| crystal | space group | case | functional | remark | surface energy [J/m²] |
|---|---|---|---|---|---|
| Ta2Mo(100) slab | C2/m | film thickness 12.0 Å | N12 | doubtful: it includes the strain energy of another functional's geometry | 3.31 |
| Pd5AuIn6(001) slab | P2/m | film thickness 20.9 Å | PET-OMAD-S (machine-learned potential) | doubtful | 0.82 |
| Ag8Cu | R-3 | (0001) surface, 20.8 Å film | HISS | doubtful: it includes the strain energy of another functional's geometry | 0.80 |
| CoCu(10-11) slab | R-3m | film thickness 6.4 Å | DFT (PBEsol) | - | 2.34 |
| SrCaO2(110) slab | P4/mmm | film thickness 12.4 Å | PET-MAD-S 1.6 (machine-learned potential) | - | 0.61 |
| Co6Ni3Cu(010) slab | Amm2 | film thickness 12.3 Å | hybrid DFT (HSE06) | doubtful: it includes the strain energy of another functional's geometry | 1.85 |
| Fr3OI | P63/mmc | (10-10) surface, 14.1 Å film | LDA (VWN) | doubtful: it includes the strain energy of another functional's geometry | 0.13 |
| AuAlS2(101) slab | P42/m | film thickness 8.3 Å | MACE-MPA-0 (machine-learned potential) | - | 0.31 |
| AgCuSn(100) slab | I4/mmm | film thickness 8.2 Å | PET-OMAD-S (machine-learned potential) | - | 0.89 |
| Ba2AuCu(11-20) slab | R3m | film thickness 9.1 Å | DFT-LDA | - | 0.86 |
| Sc4CoPd2Zn(10-10) slab | R-3m | film thickness 4.0 Å | DFT (r2SCAN) | - | 1.51 |
| LaYGa2Al2(11-20) slab | P-3m1 | film thickness 6.4 Å | DFT (PBEsol) | - | 1.36 |
| LaNiO6I(11-20) slab | P312 | film thickness 10.4 Å | DFT-LDA | doubtful: it includes the strain energy of another functional's geometry | 0.49 |
| L10 FeNi(110) slab | P4/mmm | film thickness 8.7 Å | mBEEF | doubtful: it includes the strain energy of another functional's geometry | 2.36 |
| Fe3PtNi2(100) slab | Cmmm | film thickness 7.2 Å | DFT-LDA | doubtful: it includes the strain energy of another functional's geometry | 3.11 |
| Pt5Zn2Al(100) slab | Pbam | film thickness 8.1 Å | hybrid DFT (HSE06) | doubtful: it includes the strain energy of another functional's geometry | 1.91 |
| Pd3CuZn(010) slab | Cmcm | film thickness 8.3 Å | GAM | doubtful: it includes the strain energy of another functional's geometry | 1.26 |
| BaMnAs2O8(110) slab | C2/m | film thickness 8.9 Å | DFT (r2SCAN) | not the ground state | 0.97 |
| WCo2Al(110) slab | P4/mmm | film thickness 5.7 Å | EAM (force field) | - | 1.94 |
| Ti3Ga(100) slab | Pmmn | film thickness 9.2 Å | DFT-LDA | doubtful: it includes the strain energy of another functional's geometry | 2.10 |
| TaWN(100) slab | P4/nmm | film thickness 9.2 Å | DFT (r2SCAN) | - | 3.63 |
| BaCuGa3(100) slab | I4mm | film thickness 8.8 Å | r²SCAN-L | doubtful: it includes the strain energy of another functional's geometry | 0.78 |
| TiRuCoGe(110) slab | F-43m | film thickness 6.3 Å | DFT (PBEsol) | - | 1.94 |
| HfTiSi(001) slab | P4/nmm | film thickness 14.5 Å | hybrid DFT (HSE06) | doubtful: it includes the strain energy of another functional's geometry | 1.98 |
| Ta4PtNi(101) slab | P4/mcc | film thickness 7.8 Å | DFT (PBEsol) | - | 2.83 |
| ScNiC2 | P4/nmm | (100) surface, 5.0 Å film | DFT (PBEsol) | - | 2.26 |
| InGa4N2As3(11-20) slab | R3m | film thickness 7.4 Å | DFT-LDA | doubtful: it includes the strain energy of another functional's geometry | 0.22 |
| BiAsS3 | Pnma | (001) surface, 6.5 Å film | r²SCAN+rVV10 | - | 0.29 |
| Zr2Al3(100) slab | Fdd2 | film thickness 9.6 Å | hybrid DFT (HSE06) | doubtful: it includes the strain energy of another functional's geometry | 1.90 |
| Rh3Sn(10-10) slab | P63/mmc | film thickness 9.6 Å | OFR2 | doubtful: it includes the strain energy of another functional's geometry | 1.49 |
| Tl2MnSnCl6 | R-3 | (11-20) surface, 3.7 Å film | PBEsol+SOC | not the ground state; doubtful: it includes the strain energy of another functional's geometry | 0.22 |
| LaCu2InO4(11-20) slab | P-3m1 | film thickness 5.4 Å | r²SCAN+rVV10 | - | 0.91 |